Crystal	Method	Electron λ_mfp (300 K, r2SCAN, any SOC correction applied) [nm]	r2SCAN electron-phonon resistivity at 300 K, SOC-corrected where applicable [μΩ-cm]
MAX-phase InNZr2	phonons alone in r2SCAN, at 300 K	6.5	30.89